Calculated properties

Q: What does PBE0-D3(BJ) on r2SCAN+rVV10 geometries give for the reaction Si-N + H2S → Si-SH + H-N of one molecule with one Si-N bond in Si3N4 (amorphous) (attack on the Si of an SiN4 unit at one 1.78 Å bond chosen for a low saddle point, leaving N shared by 3 Si at 108° and 112° to that bond) (remark: a learned potential made the glass)?
A: The computed zone-centre energy gap of the cell prior to the molecule's arrival is 4.89 eV.

Q: What does PBE0-D3(BJ) on r2SCAN+rVV10 geometries give for the reaction Si-N + H2O → Si-OH + H-N of one molecule with one Si-N bond in amorphous hydrogenated silicon carbonitride (a-SiCN:H) containing 21 at.% hydrogen (Si46N32C26H28 model) (for one representative 1.79 Å Si–N bond, attacked Si coordinated by 4 N, leaving N by 3 Si, at 115° and 124° to the breaking bond) (remark: the glass is a bond-switching model; this glass's gap and easiest reactions may be those of defects)?
A: The computed zone-centre energy gap of the cell prior to the molecule's arrival is 4.65 eV, the computed Γ-point electronic gap of the cell in the initial state (molecule in place, not yet reacted) is 4.77 eV, the computed band gap E_g at Γ for the transition structure is 4.63 eV and the computed Γ-point band gap of the product supercell is 4.53 eV.

Q: What does PBE0-D3(BJ) on r2SCAN+rVV10 geometries give for the reaction Si-C + HF → Si-F + H-C of one molecule with one Si-C bond in H-containing amorphous SiBCN (8 at.% H, simulated as Si28B24N54C8H10) (cleavage of one 1.82 Å bond selected for a low-lying TS, attacked Si coordinated to 3 N and 1 C, departing C to 1 B and 2 Si at 106° and 133° relative to the cleaved bond) (remark: the glass is a bond-switching model; this glass's gap and easiest reactions may be those of defects; the attacked bond doesn't fully break)?
A: The computed band gap E_g at Γ for the transition structure is 4.55 eV and the computed Γ-point band gap of the product supercell is 4.32 eV.

Q: What does PBE0-D3(BJ) on r2SCAN+rVV10 geometries give for the reaction B-N + NH3 → B-NH2 + H-N of one molecule with one B-N bond in sp²-hybridized amorphous BN (one scissile bond of 1.51 Å chosen for a low-energy transition state and product, 3 N around the attacked B, 3 B around the leaving N at 105° and 135° to the scissile bond) (remark: the glass is a bond-switching model)?
A: The computed zone-centre energy gap of the cell prior to the molecule's arrival is 4.25 eV and the computed Γ-point band gap of the product supercell is 4.34 eV.

Q: What does PBE0-D3(BJ) on r2SCAN+rVV10 geometries give for the reaction Ga-O + HF → Ga-F + H-O of one molecule with one Ga-O bond in InGaZnO4 (amorphous) (at one 1.92 Å bond picked as typical, with the attacked Ga bonded to 5 O, and the leaving O to 1 Ga, 2 Zn and 1 In at angles of 102°, 105° and 109° to the bond) (remark: a learned potential made the glass; the molecule falls apart with no barrier; the attacked bond doesn't fully break)?
A: The computed Γ-point band gap of the product supercell is 3.52 eV.

Task: estimate the PBE0-D3(BJ) on r2SCAN+rVV10 geometries result for the reaction Si-H + NH3 → Si-NH2 + H2 of one molecule with one Si-H bond in amorphous hydrogenated silicon carbonitride (a-SiCN:H) containing 39 at.% hydrogen (Si36N22C28H54 model) (attack at Si bearing 2 H and 2 C, leaving H attached to 1 Si, one 1.49 Å bond chosen as representative) (remark: the glass is a bond-switching model).
Answer: computed zone-centre energy gap of the cell prior to the molecule's arrival 5.46 eV, computed Γ-point electronic gap of the cell in the initial state (molecule in place, not yet reacted) 5.44 eV, computed band gap E_g at Γ for the transition structure 5.19 eV and computed Γ-point band gap of the product supercell 5.46 eV

Task: estimate the r2SCAN+rVV10 result for the reaction Si-O + HF → Si-F + H-O of one molecule with one Si-O bond in methyl-terminated OSG (SiCOH) with Me/Si ≈ 0.67 (Si27C18O45H54 cell) (scission of a representative 1.63 Å bond, with 3 O and 1 C around the attacked silicon and 2 Si subtending 148° at the leaving oxygen) (remark: the glass is a bond-switching model).
Answer: computed zone-centre energy gap of the cell prior to the molecule's arrival 6.12 eV, computed Γ-point electronic gap of the cell in the initial state (molecule in place, not yet reacted) 6.14 eV and computed Γ-point band gap of the product supercell 6.20 eV

Q: What does r2SCAN+rVV10 give for the reaction Hf-O + H2O → Hf-OH + H-O of one molecule with one Hf-O bond in HfSiO4 (amorphous) (scission of one 1.87 Å bond chosen for its low-energy product, with 6 O around the attacked hafnium and 2 Hf subtending 149° at the leaving oxygen) (remark: a learned potential made the glass; the molecule splits at another bond first; the attacked bond doesn't fully break)?
A: The computed Γ-point band gap of the product supercell is 4.72 eV.

Task: estimate the PBE0-D3(BJ) on r2SCAN+rVV10 geometries result for the reaction Y-O + H2O → Y-OH + H-O of one molecule with one Y-O bond in Y2Si2O7 (amorphous) (one typical site with d(Y–O) = 2.31 Å, CN(attacked Y) = 7 O, CN(leaving O) = 1 Si + 2 Y, angles at O = 87° and 127° to this bond) (remark: a learned potential made the glass; the attacked bond doesn't fully break).
Answer: computed Γ-point band gap of the product supercell 6.76 eV

Q: What does PBE0-D3(BJ) on r2SCAN+rVV10 geometries give for the reaction Al-O + H2O → Al-OH + H-O of one molecule with one Al-O bond in MgAl2O4 (amorphous) (attack on the Al of an AlO4 unit at one 1.83 Å bond chosen for a low saddle point, leaving O shared by 3 Al at 112° and 131° to that bond) (remark: a learned potential made the glass)?
A: The computed zone-centre energy gap of the cell prior to the molecule's arrival is 5.84 eV, the computed Γ-point electronic gap of the cell in the initial state (molecule in place, not yet reacted) is 5.92 eV, the computed band gap E_g at Γ for the transition structure is 5.93 eV and the computed Γ-point band gap of the product supercell is 5.96 eV.

Q: What does r2SCAN+rVV10 give for the reaction Si-O + NH3 → Si-NH2 + H-O of one molecule with one Si-O bond in OSG (SiCOH) with one methyl group per three Si atoms (modeled as Si30C10O55H30) (single reaction site picked for a low TS: breaking bond 1.62 Å, first shell of attacked Si 4 O, first shell of leaving O 2 Si, angle at leaving atom 122°) (remark: the glass is a bond-switching model; the starting state may be no true minimum)?
A: The computed Γ-point electronic gap of the cell in the initial state (molecule in place, not yet reacted) is 4.89 eV.

Q: What does PBE0-D3(BJ) on r2SCAN+rVV10 geometries give for the reaction Hf-N + H2O → Hf-OH + H-N of one molecule with one Hf-N bond in amorphous Hf2Si2O5N2 (at one 2.08 Å bond picked as typical, with the attacked Hf bonded to 5 O and 2 N, and the leaving N to 1 Si and 2 Hf at angles of 106° and 122° to the bond) (remark: a learned potential made the glass)?
A: The computed zone-centre energy gap of the cell prior to the molecule's arrival is 5.32 eV and the computed Γ-point electronic gap of the cell in the initial state (molecule in place, not yet reacted) is 5.30 eV.

Task: estimate the r2SCAN+rVV10 result for the reaction P=O + NH3 → P(NH2)-OH of one molecule with one P=O bond in phosphosilicate glass with one P to eight Si (modelled as Si32P4O74) (at one 1.45 Å bond picked for a low transition state and for a low product, with the attacked P bonded to 4 O, and the double bond's O to 1 P) (remark: the glass is a bond-switching model).
Answer: computed zone-centre energy gap of the cell prior to the molecule's arrival 5.77 eV, computed Γ-point electronic gap of the cell in the initial state (molecule in place, not yet reacted) 5.22 eV, computed band gap E_g at Γ for the transition structure 5.13 eV and computed Γ-point band gap of the product supercell 5.43 eV

Q: What does PBE0-D3(BJ) on r2SCAN+rVV10 geometries give for the reaction As-As + H2O → As-OH + H-As of one molecule with one As-As bond in As2Se3 (amorphous) (at one 2.55 Å bond picked as typical, with the attacked As bonded to 2 Se and 1 As, and the leaving As to 2 Se and 1 As at angles of 101° and 103° to the bond) (remark: a learned potential made the glass)?
A: The computed zone-centre energy gap of the cell prior to the molecule's arrival is 2.53 eV and the computed Γ-point electronic gap of the cell in the initial state (molecule in place, not yet reacted) is 2.51 eV.

Q: What does PBE0-D3(BJ) on r2SCAN+rVV10 geometries give for the reaction Si-O + NH3 → Si-NH2 + H-O of one molecule with one Si-O bond in amorphous SiO2 with one OH group per six Si atoms (Si36O75H6 model) (single reaction site picked for a low TS: breaking bond 1.63 Å, first shell of attacked Si 4 O, first shell of leaving O 2 Si, angle at leaving atom 138°) (remark: the glass is a bond-switching model)?
A: The computed zone-centre energy gap of the cell prior to the molecule's arrival is 8.26 eV, the computed Γ-point electronic gap of the cell in the initial state (molecule in place, not yet reacted) is 7.77 eV, the computed band gap E_g at Γ for the transition structure is 7.28 eV and the computed Γ-point band gap of the product supercell is 7.51 eV.

Task: estimate the r2SCAN+rVV10 result for the reaction Si-C + HF → Si-F + H-C of one molecule with one Si-C bond in amorphous silicon oxycarbide with 9% C and no H (modelled as Si42C10O64) (at one 1.89 Å bond picked as typical, with the attacked Si bonded to 2 O and 2 C, and the leaving C to 4 Si at angles of 84°, 103° and 112° to the bond) (remark: the glass is a bond-switching model).
Answer: computed zone-centre energy gap of the cell prior to the molecule's arrival 5.29 eV, computed Γ-point electronic gap of the cell in the initial state (molecule in place, not yet reacted) 5.26 eV, computed band gap E_g at Γ for the transition structure 5.01 eV and computed Γ-point band gap of the product supercell 5.25 eV